DFT results

Q: What does MACE-MPA-0 (machine-learned potential) give for SrPbNb2O6 (No. 123) (remark: without LO-TO splitting)?
A: The maximum zone-center phonon frequency (no LO-TO splitting) is 535 cm^-1.